DFT results

Q: What does DFT-r2SCAN give for SnTi₂GeO₈ (Immm, #71)?
A: The polycrystalline shear wave velocity is 4.588 km/s and the Debye temperature Θ_D from the average sound velocity is 693.9 K.

Q: What does PET-OMat-S (machine-learned potential) give for Al₂Na₂K₄As₃P (Cm, #8)?
A: The polycrystalline shear wave velocity is 2.395 km/s and the Debye temperature Θ_D from the average sound velocity is 261.4 K.

Q: What does EAM (force field) give for Ti4FeCo3 (Im-3m)?
A: The polycrystalline shear wave velocity is 2.460 km/s and the Debye temperature Θ_D from the average sound velocity is 341.5 K.

Task: estimate the PET-MAD-S 1.6 (machine-learned potential) result for ScTh₃As₄ (Pm3̄m, #221).
Answer: polycrystalline shear wave velocity 2.585 km/s and Debye temperature Θ_D from the average sound velocity 288.7 K

Task: estimate the DFT-PBEsol result for ordered Cd₀.₂₅Mg₀.₇₅Te (Pm, #6).
Answer: polycrystalline shear wave velocity 1.645 km/s and Debye temperature Θ_D from the average sound velocity 170.9 K

Task: estimate the MACE-MPA-0 (machine-learned potential) result for ordered GaSb₀.₂₅As₀.₇₅ (P4̄3m, #215).
Answer: polycrystalline shear wave velocity 2.315 km/s and Debye temperature Θ_D from the average sound velocity 262.1 K

Q: What does MACE-MPA-0 (machine-learned potential) give for CdMgZnO3 (Cm)?
A: The polycrystalline shear wave velocity is 2.471 km/s and the Debye temperature Θ_D from the average sound velocity is 346.4 K.

Task: estimate the MACE-MPA-0+D3(BJ) (machine-learned potential) result for SnGe₂S₅O (P1, #1).
Answer: polycrystalline shear wave velocity 2.023 km/s and Debye temperature Θ_D from the average sound velocity 236.8 K

Q: What does MACE-MPA-0 (machine-learned potential) give for Ba₄SiGe₃O₁₂ (P1, #1)?
A: The polycrystalline shear wave velocity is 2.309 km/s and the Debye temperature Θ_D from the average sound velocity is 294.8 K.

Task: estimate the CHGNet 0.3.0 (machine-learned potential) result for Cs2KScV2O8 (P3m1).
Answer: polycrystalline shear wave velocity 2.237 km/s and Debye temperature Θ_D from the average sound velocity 284.4 K

Task: estimate the MACE-MPA-0 (machine-learned potential) result for SnZr₂Ba₃O₉ (P3̄m1, #164).
Answer: polycrystalline shear wave velocity 3.653 km/s and Debye temperature Θ_D from the average sound velocity 488.3 K

Task: estimate the DFT-r2SCAN result for GaAlIn₂P₄ (Cm, #8).
Answer: polycrystalline shear wave velocity 3.247 km/s and Debye temperature Θ_D from the average sound velocity 378.6 K